| Crystal | Space group | Theory | Remark | Result | expt. |
|---|---|---|---|---|---|
| BaGaKTe5 | I4/mcm, tetragonal | r2SCAN+rVV10 | - | average volume per atom 33.9 A^3/atom | - |
| FeO | P42/mmc | r2SCAN+U | - | maximal altermagnetic spin-splitting energy 1.96 eV; avg. altermagnetic splitting ΔE_avg 0.614 eV; E(lowest non-altermagnetic order) − E(lowest altermagnetic order) 3.3 meV per magnetic atom | - |
| LiPtZnZr | F-43m, cubic | DFT-PBEsol | - | formation enthalpy -0.61 eV per atom | - |
| CuLa2O6Ti | P21/c, monoclinic | DFT-r2SCAN | - | average volume per atom 12.3 A^3/atom | - |
| yttrium oxide hydroxide | R3, rhombohedral | DFT-PBE | - | calculated minimum direct band gap 4.97 eV | - |
| BeBr4Tl2 | P42/mcm, tetragonal | DFT-r2SCAN | - | crystal density 5.63 g cm⁻³; decomposition energy (negative if stable) 43 meV per atom; atomization energy per atom 2.95 eV per atom | - |
| Li5OP | Pnma, orthorhombic | r2SCAN+rVV10 | - | formation enthalpy -1.27 eV per atom | - |
| As2KPt4 | R-3m, rhombohedral | DFT-r2SCAN | - | crystal density 11.46 g cm⁻³; atomization energy per atom 4.53 eV per atom; D(E_F) 0.58 per eV per atom | - |
| CdNi4Pr | F-43m, cubic | DFT-r2SCAN | - | formation enthalpy -0.23 eV per atom | - |
| FeGe4Mn3 | R3, rhombohedral | DFT-PBE | - | average volume per atom 13.3 A^3/atom | - |
| CuGdZn | Pnma, orthorhombic | DFT-PBE | - | formation enthalpy -0.33 eV per atom | - |
| plumbous oxide | P4/nmm, tetragonal | DFT-PBE | - | formation enthalpy -1.09 eV per atom | formation enthalpy = -218.99 kJ/mol (α, red, tetragonal, 298.15 K) |
| Ti3GaB2 | Pmmm | DFT-r2SCAN | - | net magnetization 0.05 μB/atom | - |
| LS2 | C2221, orthorhombic | DFT-HSE06 | - | calculated minimum direct band gap 7.35 eV | - |
| GeNiPr | P63/mmc, hexagonal | DFT-PBE | 4f moments left out | net magnetization 0.00 μB/atom | - |
| I5La3 | C2/m, monoclinic | r2SCAN+rVV10 | - | maximum local magnetic moment 0.13 Bohr magnetons; J_s 0.02 T; magnitude of the spin polarization at the Fermi level 22 % | - |